Computed values

AgZn2GaSe4 [No. 6] | r2SCAN | reflectance at a wavelength of 450 nm 26 % | reflectance at a wavelength of 550 nm 24 % | reflectance at a wavelength of 633 nm 23 % | reflectance at a wavelength of 650 nm 23 %
Ca3CuZn [No. 12] | r2SCAN | reflectance at a wavelength of 450 nm 55 % | reflectance at a wavelength of 550 nm 71 % | reflectance at a wavelength of 633 nm 77 % | reflectance at a wavelength of 650 nm 78 %